DFT results

crystal; space group; case; method; remark; surface energy γ [J/m^2]
HfTiN; P3m1; (11-20) surface, 6.2 Å film; hybrid DFT (HSE06); doubtful: it includes the strain energy of another functional's geometry; 2.40